Computed values

## beta-Ga<sub>2</sub>O<sub>3</sub> (010) (clean surface), surface Ga atom (bonded to 3 O, and to S of the adsorbate; level with the adsorbate-free surface's top heavy atom; one of 2 alike) beside reacted H2S (split into SH (on Ga) and H (on O)), surface coverage 0.73 nm⁻²
r2SCAN ΔSCF on r2SCAN+rVV10 geometries results
remark: its lab check passed, but had no case like this; the surface is metastable, as it has a lower form; other products may be lower
Ga 2p3/2 BE shift from the substrate signal: -0.06 eV
Ga 2p3/2 CLS in the initial-state approximation, relative to the substrate peak: 0.11 eV
Ga 2p3/2 final-state shift vs. the substrate line: -0.17 eV

## bare In0.5Ga0.5As(110), surface Ga atom (bonded to 3 As, and to F of the adsorbate; 0.5 Å below the adsorbate-free surface's top heavy atom) beside reacted SF6 (split into F3S (with no bond to the surface), F (on In), F (on As) and F (on Ga)), coverage 0.69 per nm²
PBEsol ΔSCF on r2SCAN+rVV10 geometries results
remark: its lab check passed, but had no case like this; the alloy is an ordered stand-in; other products may be lower
Ga 2p3/2 BE shift from the substrate signal: 0.09 eV